Computed values

At the DFT (LDA) level, Ge<sub>6</sub>HfNi<sub>6</sub> in P6/mmm (under biaxial strain of -1.5% in the (0001) plane) shows a calculated electronic band gap of 0.00 eV.